Calculated properties

GGA-PBEsol run on tetragonal Ir2CoGa (P4/mmm) (remark: not the ground state) finished: theoretical density = 16.41 g/cm3, average nearest-neighbour interatomic distance = 2.566 Å, a = 4.257 Å, c-axis length = 2.864 Å, avg. NN distance at the Co site (8 neighbors) = 2.566 Å
BEEF-vdW run on trigonal Ti3PtSe8 (P-3m1) (remark: doubtful: it relaxed to a cell whose proportions differ from the given one's by over 8%) finished: E_form = -0.90 eV per atom
EAM (force field) run on trigonal Ni2CuAl2 (P3m1) finished: bulk modulus K = 100 GPa
GGA-PBEsol run on orthorhombic YAuNi (Imma), on the lattice of YPtNi finished: near-Fermi-level density of states (DOS, window half-width ≈ 0.2 eV) = 0.601 states/eV per atom, Drude plasma energy ħω_p averaged over directions = 3.720 eV, (ρλ)_avg over directions = 14.61 10⁻¹⁶ Ω m²
DSH run on Ta2O5 (Pmmn), +3% biaxial strain in the (001) plane finished: calculated VBM–CBM gap = 4.42 eV; vs experiment: unstrained Ta2O5 (phase not stated): band gap = 3.9 eV
r²SCAN run on monoclinic Ga3Bi3TeSe5 (Cm) finished: frequency of the highest optical mode at Γ in the computed cell = 144.0 cm-1, alloy formation enthalpy from the R-3m parent compounds GaBiTe2 and GaBiSe2 = 5.864 meV per atom
HSE run on tetragonal LiAgGa2S4 (I-42m), +2.4% biaxial strain in the (001) plane finished: a = 5.409 Å, c-axis length = 11.59 Å, theoretical density = 3.747 g/cm3, average nearest-neighbour interatomic distance = 2.360 Å, minimum first-shell coordination distance d_min of Ag = 2.547 Å, maximum distance from Ag to its first-shell neighbors = 2.547 Å
WC run on tetragonal Ag2InBO4 (I-4) finished: mean atomic volume = 12.4 A^3/atom
GGA-PBEsol run on zinc-blende SiGe (F-43m) finished: mean atomic volume = 21.5 A^3/atom
r2SCAN+SOC run on tetragonal HfPdCuGa2 (I-4m2), on the lattice of HfPdCuSi2 finished: near-Fermi-level density of states (DOS, window half-width ≈ 0.2 eV) = 0.580 states/eV per atom
HSE run on Au5Al3 (Cmmm) (remark: without LO-TO splitting) finished: ω_max(Γ) = 283 cm-1
GGA-PBEsol run on rhombohedral RaSnF6 (R-3) finished: lowest ω_opt(Γ) (< 0 if imaginary) = 70.38 cm-1, one-third of the trace of the high-frequency dielectric tensor = 2.468, polarization-averaged long-wavelength refractive index = 1.571, Δn (ne − no) = 0.034
PET-OMat-S (machine-learned potential) run on tetragonal SnSe2 (I-42d), -4.5% uniaxial strain along [110] (remark: without LO-TO splitting) finished: ω_max(Γ) = 231 cm-1
HISS run on tetragonal MgCdHg2Te4 (P-42m) finished: mean atomic volume = 34.4 A^3/atom
TASK run on CsCd4P3 (P4/mmm) finished: harmonic average of the effective mass of holes over crystal directions = 0.392 m0
PET-OMAD-S+D3(BJ) (machine-learned potential) run on rhombohedral Sr4As2HBr (R-3m) (remark: without LO-TO splitting) finished: ω_max(Γ) = 703 cm-1
vdW-DF-C09 run on tetragonal Li2TlAlSe4 (I-4) finished: calculated minimum direct energy gap = 1.447 eV
r²SCAN run on cubic Ca2AuGa (Fm-3m) finished: resistivity ρ at 300 K = 13.9 μΩ·cm
AM05 run on rhombohedral ScRhZn3Cd (R3m) finished: E_form = -0.35 eV per atom
r²SCAN run on monoclinic Li2MgI4 (C2/m) finished: E_form = -1.42 eV per atom
DFT-LDA run on cubic NaSrSb (F-43m) finished: calculated VBM–CBM gap = 1.40 eV
HISS run on monoclinic Ga2SbSe (C2/m) finished: calculated VBM–CBM gap = 0.00 eV
HSE run on Ba2CuAgCd2S5 (Cm), +2.25% biaxial strain in the (001) plane finished: mean atomic volume = 24.6 A^3/atom
HSE run on LaAu4ZnIn (I-4m2) finished: calculated VBM–CBM gap = 0.00 eV